First-principles data

DFT-r2SCAN predicts that NaF₂H (No. 194) has a static k value of 5.2.